Computed values

HSE06 ΔSCF predicts that a Si atom (bonded to 4 O at 1.61 to 1.75 Å; 2.5 Å from the defect's centre; 4.6 Å into the amorphous SiO2 from the interface at the Si face (0001) of 4H-SiC) at an O vacancy (charge +1; spin moment 1 μB; 5.4 Å into the amorphous SiO2 from the interface at the C face (000-1) of 4H-SiC) in a stack of nitrided SiO2 on the polar faces of 4H-SiC (remark: atoms' shifts narrowly missed their lab check; one small model of the interface; the mean of any spin-split line; the carrier is trapped on other atoms nearby; the frozen core made Si's shifts 12% too large in test molecules; not converged with the cell's size) has a Si 2p core-level shift relative to the same atom in the defect-free structure of 1.38 eV.